r²SCAN gives AgCu (space group P4/mmm, tetragonal) (-3% uniaxial strain parallel to [001]) (remark: doubtful: the k-mesh, or the interpolation on it, may be too coarse) a lattice constant a of 2.812 Å and a lattice constant c of 3.642 Å.